Computed values

At the DFT (r2SCAN) level, B1 Ir1 Mg1 [P6_222] shows a net moment of 0.00 μB/atom.

At the DFT (r2SCAN) level, Nd1 Pt1 Si1 [I4_1md] (remark: 4f moments left out) shows a net moment of 0.00 μB/atom.

At the DFT (r2SCAN) level, Li1 Mg1 N4 Ta2 [I-4m2] shows a net moment of 0.00 μB/atom.

According to DFT (r2SCAN), Ir2 Zn5 [C2/c] has a net moment of 0.00 μB/atom.

At the r2SCAN+rVV10 level, As4 Ge1 Hg2 Si1 [I-4] shows a net moment of 0.00 μB/atom.

At the DFT (r2SCAN) level, Mg1 Ni2 Si2 [I4/mmm] shows a net moment of 0.00 μB/atom.

At the DFT (r2SCAN) level, Ni2 Zn5 [P4/mbm] shows a net moment of 0.00 μB/atom.

According to DFT (r2SCAN), Mg1 Na2 Sn1 [P6_3/mmc] has a net moment of 0.00 μB/atom.

According to r2SCAN0, Ca7 K1 O16 [P1] (remark: the magnetic order is undecided) has a net moment of 0.04 μB/atom.

At the DFT (r2SCAN) level, SmUN2 [P4/mmm] (remark: 4f moments left out) shows a net moment of 0.00 μB/atom.

At the DFT (r2SCAN) level, As2 Ni4 Sr1 [R-3m] shows a net moment of 0.00 μB/atom.

According to DFT (r2SCAN), CsAlTiO4 [Imm2] has a net moment of 0.00 μB/atom.

According to DFT (r2SCAN), CuGeAsTe [Pmn21] has a net moment of 0.00 μB/atom.

According to DFT (r2SCAN), Nb7 Pt1 [R-3m] has a net moment of 0.00 μB/atom.

According to r2SCAN+U, Ca2 O9 V3 [Cc] has a net moment of 0.00 μB/atom.

According to DFT (r2SCAN), Zr4Ta2C5 [R-3m] has a net moment of 0.00 μB/atom.